Simulation summary

According to HSE, a sheet of TiZrSe4 (remark: doubtful: the step to a band edge, which was taken from another method's bands, may not hold here) has an ionization energy of 5.5 eV.